According to r²SCAN, Mo₆V₃Nb₂ in C2/m, monoclinic has a spectral width of the hyperbolic regime of 0.00 eV and a ⟨ε2^inter⟩ (800–2500 nm) of 51. At the r²SCAN level, Ag₆ZrY in Pmm2, orthorhombic shows a spectral width of the hyperbolic regime of 0.00 eV and a ⟨ε2^inter⟩ (800–2500 nm) of 35. According to r²SCAN, Mo₂W₃V₂ in C2/m, monoclinic has a spectral width of the hyperbolic regime of 0.00 eV and a ⟨ε2^inter⟩ (800–2500 nm) of 39. According to r²SCAN, Zn₃Cu₂Ba in P6/mmm, hexagonal has a spectral width of the hyperbolic regime of 0.00 eV and a ⟨ε2^inter⟩ (800–2500 nm) of 35. At the r²SCAN level, Zn₉Mg₂Sc in R3̄m, rhombohedral shows a spectral width of the hyperbolic regime of 0.00 eV and a ⟨ε2^inter⟩ (800–2500 nm) of 46. At the r²SCAN level, Pt₂Ca₂Sr₃ in C2/m, monoclinic shows a spectral width of the hyperbolic regime of 0.00 eV and a ⟨ε2^inter⟩ (800–2500 nm) of 33. According to r²SCAN, Al₄ZnPt in I4₁/amd, tetragonal has a spectral width of the hyperbolic regime of 0.00 eV and a ⟨ε2^inter⟩ (800–2500 nm) of 17. According to r²SCAN, Ga₅Ni₂La₄ in P2/m, monoclinic has a spectral width of the hyperbolic regime of 0.00 eV and a ⟨ε2^inter⟩ (800–2500 nm) of 41. According to r²SCAN, Cu3Zn2Al2 in R-3m has a spectral width of the hyperbolic regime of 0.00 eV and a ⟨ε2^inter⟩ (800–2500 nm) of 21. At the r²SCAN level, Ti₄GePN₂ in P6̄m2, hexagonal shows a spectral width of the hyperbolic regime of 0.00 eV and a ⟨ε2^inter⟩ (800–2500 nm) of 38. At the r²SCAN level, Ca2NiIr3As4 in P-4m2 shows a spectral width of the hyperbolic regime of 0.00 eV and a ⟨ε2^inter⟩ (800–2500 nm) of 37. According to r²SCAN, Ag₂Mg₉Ca₃ in Immm, orthorhombic has a spectral width of the hyperbolic regime of 0.00 eV and a ⟨ε2^inter⟩ (800–2500 nm) of 38.